Simulation summary

harmonic transition-state theory on RPBE//rev-vdW-DF2 gives the reaction Ru(MeCp)* → Ru(cyclo[C(CH2)CHCHCHCH])* + H* on Ru(0001) a log₁₀ of the forward rate constant k$_f$ (s⁻¹) at 200 °C of 1.8, a log₁₀ of the forward rate constant k$_f$ (s⁻¹) at 300 °C of 3.6, a log₁₀ of the forward rate constant k$_f$ (s⁻¹) at 400 °C of 4.9 and a log10(k$_{rev}$/s⁻¹) at 300 °C, per site at unit coverages of 7.7.
harmonic transition-state theory on RPBE//rev-vdW-DF2 predicts that the reaction Mo((CH3)3CN)2* → Mo((CH3)3CN)* + (CH3)3CN* on Mo(321) has a log₁₀ of the forward rate constant k$_f$ (s⁻¹) at 200 °C of 7.4, a log₁₀ of the forward rate constant k$_f$ (s⁻¹) at 300 °C of 8.4, a log₁₀ of the forward rate constant k$_f$ (s⁻¹) at 400 °C of 9.1 and a log10(k$_{rev}$/s⁻¹) at 300 °C, per site at unit coverages of 3.7.